DFT results

At the transition-state theory on r²SCAN+rVV10 level, the reaction [C4H9S]* + GaCl3 → Cl* + [C4H9S]GaCl2 at a full inhibitor layer of butanethiol (bound by BuSH → C4H9S* + ½ H2; 5.6 per nm²), less one molecule per cell, on pristine (100) surface of TiN (1.78 nm² surface unit cell, gas-phase pressure of 10 Pa) (remark: not checked against measurements; in the adsorbed product the ligand only bridges to the surface; the reference layer relaxed to a lower form; with estimated vibrations) shows an activation energy from the local Arrhenius slope for gaseous product desorption at 250 °C of 1.27 eV, a log10 of the pre-exponential factor for product desorption in s⁻¹ at 250 °C of 19.6 and a log10 k_des (k_des in s⁻¹) for the gaseous product at 250 °C of 7.4.
According to transition-state theory on optB88-vdW//r²SCAN+rVV10, the reaction Ru(dmbd)(CO)3 → RuC9H10O3* (in which the surface's O-H bond parts; Ru(dmbd)(CO)3 = tricarbonyl(2,3-dimethylbutadiene)ruthenium) on hydroxylated monoclinic HfO2(-111), with 2.3 terminal OH and 2.3 bridging OH per nm² (1.31 nm² cell, gas at 10 Pa) (remark: r2SCAN+rVV10 missed its lab check on sticking probabilities; the product can fall back, so it assumes a further step that takes 1 s) has a log10 of the net rate per site in s⁻¹ at 150 °C, for this reaction in the absence of competing ones of -7.2, a log10 of the net rate per site in s⁻¹ at 250 °C, for this reaction in the absence of competing ones of -8.9, a log10 of the net rate per site in s⁻¹ at 350 °C, for this reaction in the absence of competing ones of -10.1 and a log10 of the net rate per site in s⁻¹ at 450 °C, for this reaction in the absence of competing ones of -11.0.